Within r2SCAN+rVV10 shifted to the HSE06 gap, KIn₂GaBr₄ [P2/m, No. 10] is found to have a calculated onset–gap separation (E_onset − E_gap) of 0.10 eV, a direct-transition absorption onset at α = 10 × 10⁴ cm⁻¹ of 3.18 eV, a direct absorption coefficient at 589 nm of 0.00 per μm and a photovoltaic efficiency limit of a 0.5 μm film from direct optical transitions of 17.0 %. Within r2SCAN shifted to the HSE06 gap, NaLi3Si6 [Pnma] is found to have a calculated onset–gap separation (E_onset − E_gap) of 0.91 eV, a direct-transition absorption onset at α = 10 × 10⁴ cm⁻¹ of 1.94 eV, a direct absorption coefficient at 589 nm of 16 per μm and a photovoltaic efficiency limit of a 0.5 μm film from direct optical transitions of 7.1 %.